DFT results

At the HSE06-D3(BJ)//r2SCAN+rVV10 level, the reaction O-SiH2(SiH3)* + O3 → O-SiH(SiH3)(OOOH)* (oxidant's insertion; following O-H* + Si3H8 → O-SiH2(SiH3)* + SiH4; the grafted Si is bonded to one O of the surface) on hydroxylated (101) surface of α-cristobalite SiO2, 4.9 OH nm⁻², all single silanols (periodic surface cell, 1.63 nm²) (remark: not checked against measurements; one determinant describes ozone poorly) shows an activation barrier (from the adsorbed state) of 0.33 eV, a transition-state energy (relative to the separated reactants) of 0.06 eV, a reverse barrier of 3.74 eV and an overall barrier (largest rise from any state to a later one) of 0.33 eV.